{"formula": "ZnCuZr", "sg": "Immm", "xc": "r2SCAN meta-GGA", "interband part of Im ε(ω) at a photon energy of 3 eV": 11, "interband part of Im ε(ω) at a photon energy of 5 eV": 7.8}
{"formula": "Ga2Rh5P", "sg": "Pbam", "xc": "r2SCAN meta-GGA", "Bader partial charge averaged over Rh sites [e]": -0.29, "Bader partial charge averaged over Ga sites [e]": 0.67, "Bader partial charge averaged over P sites [e]": 0.10}
{"formula": "Y3CuGa2", "sg": "Pnma", "xc": "r2SCAN meta-GGA", "Y 4d orbital occupancy per atom": 1.9, "centre of gravity of the occupied Y 4d states with respect to the Fermi energy [eV]": -1.63, "Cu 3d orbital occupancy per atom": 9.7, "centre of gravity of the occupied Cu 3d states with respect to the Fermi energy [eV]": -3.33, "Ga 4s orbital occupancy per atom": 1.2, "centre of gravity of the occupied Ga 4s states with respect to the Fermi energy [eV]": -6.16}
{"formula": "Ag3Pd6Ge", "sg": "P21/m", "xc": "r2SCAN meta-GGA", "Pd 4d orbital occupancy per atom": 9.4, "centre of gravity of the occupied Pd 4d states with respect to the Fermi energy [eV]": -2.48, "Ag 4d orbital occupancy per atom": 9.8, "centre of gravity of the occupied Ag 4d states with respect to the Fermi energy [eV]": -4.25, "Ge 4s orbital occupancy per atom": 1.4, "centre of gravity of the occupied Ge 4s states with respect to the Fermi energy [eV]": -9.34}
{"formula": "Ca3BCNCl2", "sg": "Pnma", "xc": "r2SCAN shifted to the HSE06 gap", "direct absorption edge (α = 1 μm⁻¹) [eV]": 3.37, "calculated absorption onset energy minus bandgap [eV]": 0.28, "direct absorption edge (α = 10 μm⁻¹) [eV]": 4.01, "589 nm absorption coefficient due to k-conserving transitions [per μm]": 0.00, "ideal solar cell efficiency for a 0.5 μm thick absorber with direct absorption only [%]": 2.4}
{"formula": "Zn5Ag2Rh", "sg": "I4/mmm", "xc": "r2SCAN meta-GGA", "interband part of Im ε(ω) at a photon energy of 0.5 eV": 44, "interband part of Im ε(ω) at a photon energy of 0.75 eV": 41, "interband part of Im ε(ω) at a photon energy of 1 eV": 29, "interband part of Im ε(ω) at a photon energy of 1.25 eV": 20, "interband part of Im ε(ω) at a photon energy of 1.5 eV": 20, "interband part of Im ε(ω) at a photon energy of 2 eV": 13}
{"formula": "HfNi2GeO6", "sg": "R3", "xc": "r2SCAN+U", "Ge–O nearest-neighbor distance [Å]": 1.86, "Hf–O nearest-neighbor distance [Å]": 2.02, "Ni–O nearest-neighbor distance [Å]": 2.03}
{"formula": "SnTlBr3", "sg": "R3c", "xc": "r2SCAN+rVV10 shifted to the HSE06 gap", "direct absorption edge (α = 1 μm⁻¹) [eV]": 3.58, "calculated absorption onset energy minus bandgap [eV]": 0.21, "direct absorption edge (α = 10 μm⁻¹) [eV]": 3.67, "589 nm absorption coefficient due to k-conserving transitions [per μm]": 0.00, "ideal solar cell efficiency for a 0.5 μm thick absorber with direct absorption only [%]": 0.9}
{"formula": "SrFeTiP3O12", "sg": "R3c", "xc": "r2SCAN+U", "formation energy [eV per atom]": -2.75}
{"formula": "BaGeSb", "sg": "P-6m2", "xc": "r2SCAN+rVV10", "barium electric field gradient (Vzz) [×10²¹ V/m²]": 0.18, "EFG asymmetry parameter η at the Ba site": 0.00, "magnitude of the Ba quadrupole coupling constant [MHz]": 1.04, "highest nuclear quadrupole resonance frequency of barium [MHz]": 0.521, "germanium electric field gradient (Vzz) [×10²¹ V/m²]": -12.3, "EFG asymmetry parameter η at the Ge site": 0.00}
{"formula": "Tl3S5", "sg": "P-1", "xc": "r2SCAN+rVV10", "Tl 6s orbital occupancy per atom": 1.9, "normalized first moment of the occupied Tl 6s projected density of states about the VBM [eV]": -5.05, "Tl 6p orbital occupancy per atom": 0.9, "S 3p orbital occupancy per atom": 4.2, "normalized first moment of the occupied S 3p projected density of states about the VBM [eV]": -3.82}
{"formula": "Al3RuSc3Si2", "sg": "P-62m", "xc": "r2SCAN meta-GGA", "bulk modulus K [GPa]": 117}
{"formula": "SnNiLa2N", "sg": "P21/m", "xc": "r2SCAN meta-GGA", "elastic constant C46 [GPa]": -3.2}
{"formula": "ZnMoNbHf", "sg": "P4mm", "xc": "r2SCAN meta-GGA", "formation energy [eV per atom]": -0.16}
{"formula": "Np3CrK3S8", "sg": "R-3m", "xc": "r2SCAN+rVV10", "site-resolved magnetic moment (Cr) [μB]": 2.98, "site-resolved magnetic moment (Np) [μB]": 3.40}
{"formula": "CoMoNbTi", "sg": "F-43m", "xc": "r2SCAN meta-GGA", "Nb–Mo nearest-neighbor distance [Å]": 2.69, "Ti–Co nearest-neighbor distance [Å]": 2.69, "Ti–Mo nearest-neighbor distance [Å]": 2.69}
{"formula": "Sr2CoTiO6", "sg": "P4/mmm", "xc": "r2SCAN+U", "ρλ figure of merit along the worst transport axis [×10⁻¹⁶ Ω m²]": 56.7, "transport spin polarisation [%]": 100}
{"formula": "AgSbP2S6", "sg": "P-1", "xc": "r2SCAN+rVV10", "elastic constant C24 [GPa]": 5.7, "elastic constant C25 [GPa]": 1.7, "elastic constant C26 [GPa]": 0.7, "elastic constant C34 [GPa]": 10.3, "elastic constant C35 [GPa]": -3.2, "elastic constant C36 [GPa]": 1.8}
{"formula": "FeAsTe", "sg": "P21/c", "xc": "HSE06 hybrid DFT", "calculated VBM–CBM gap [eV]": 1.54}
{"formula": "AlCuPt2", "sg": "P4/mmm", "xc": "r2SCAN meta-GGA", "bandgap calculated with spin–orbit coupling (SOC) [eV]": 0.00}
{"formula": "Rb2InRhO4", "sg": "P-3m1", "xc": "r2SCAN meta-GGA", "VB1–VB2 splitting [eV]": 0.86}
{"formula": "HfYCa2P4", "sg": "P2/m", "xc": "r2SCAN meta-GGA", "yttrium electric field gradient (Vzz) [×10²¹ V/m²]": 0.74, "EFG asymmetry parameter η at the Y site": 0.51, "hafnium electric field gradient (Vzz) [×10²¹ V/m²]": -4.57, "EFG asymmetry parameter η at the Hf site": 0.21, "magnitude of the Hf quadrupole coupling constant [MHz]": 372, "highest nuclear quadrupole resonance frequency of hafnium [MHz]": 79.5}
{"formula": "C14H28Co3N6O20P4", "sg": "P-1", "xc": "r2SCAN+rVV10", "elastic constant C24 [GPa]": -1.5, "elastic constant C25 [GPa]": 1.2, "elastic constant C26 [GPa]": 0.9, "elastic constant C34 [GPa]": 5.7, "elastic constant C35 [GPa]": 14.8, "elastic constant C36 [GPa]": 3.6}
{"formula": "CuPt3Ca2Sb4", "sg": "P-4m2", "xc": "r2SCAN meta-GGA", "Sb 5p orbital occupancy per atom": 3.7, "centre of gravity of the occupied Sb 5p states with respect to the Fermi energy [eV]": -3.86}